Calculated properties

1. In2AsBi (110) surface [No. 122], 9.2-Å-thick slab: HSE06 hybrid DFT electron affinity 3.79 eV
2. Al4GaP2As3 (100) surface [No. 119], 4.0-Å-thick slab: HISS electron affinity 3.37 eV
3. Mn2CrSrF8 (100) surface [No. 65], 7.0-Å-thick slab: HSE06 hybrid DFT (remark: not the ground state) electron affinity 2.83 eV
4. Ag2ThBa2Se5 (010) surface [No. 12], 8.7-Å-thick slab: HISS electron affinity 2.90 eV
5. In2CuSe3Cl (010) surface [No. 8], 4.1-Å-thick slab: HSE06 hybrid DFT electron affinity 4.33 eV
6. SnAg2STe2 (100) surface [No. 36], 13.2-Å-thick slab: HSE06 hybrid DFT electron affinity 4.36 eV
7. weissbergite (thallium antimony disulfide) [No. 2], (100) slab, 8.6-Å-thick slab: DFT-LDA electron affinity 3.99 eV
8. ULi3O4 (100) surface [No. 139], 6.7-Å-thick slab: HSE06 hybrid DFT electron affinity 1.57 eV
9. K6O2Se [P-31m], (11-20) surface, 3.4 Å film: r2SCAN meta-GGA electron affinity 1.23 eV
10. RhKSe2 (11-20) surface [No. 160], 9.6-Å-thick slab: WC electron affinity 3.27 eV
11. ZrAl2PbO6 (11-20) surface [No. 164], 5.2-Å-thick slab: HISS+SOC electron affinity 2.19 eV
12. AgNa2Cl3 (001) surface [No. 139], 8.3-Å-thick slab: LAK electron affinity 2.32 eV
13. Zn2MgO3 (110) surface [No. 20], 12.9-Å-thick slab: HSE06 hybrid DFT electron affinity 4.09 eV
14. ZrLu2O5, (001) film, about 11 Å thick, orientation given in the ordered crystal's axes, with scandium in place of the outermost lutetium: DFT (PBEsol) electron affinity 1.70 eV
15. Y2CrMnO6 [P21/c], (010) surface, 11.3 Å film: r²SCAN+rVV10 (remark: not the ground state) electron affinity 3.93 eV
16. BiPbO2F (100) surface [No. 11], 12.3-Å-thick slab: HISS electron affinity 2.10 eV